formula	case	method	remark	final-state energy relative to the isolated neutral passivated site and gas-phase NH3 [eV]
Ge DB backed by three O atoms near the Ge(001)/GeO2 interface	3.7 Å into the amorphous GeO2 from interface 2, total charge 0, reaction: Ge-H + NH3 → Ge-NH2 + H2	r2SCAN meta-GGA	one path at one site in one model; the bonds that change differ from those named; the products have a lower arrangement; not checked against measurements	0.36
a Si dangling bond (backed by three Si) near the interface of HfO2 on Si(001)	0.7 Å into the Si from interface 2, the lower (001) face of Si against HfO2, total charge 0, reaction: Si-H + NH3 → Si-NH2 + H2	RPBE	one path at one site in one model; an end point may not be fully relaxed; the products have a lower arrangement; not checked against measurements	0.32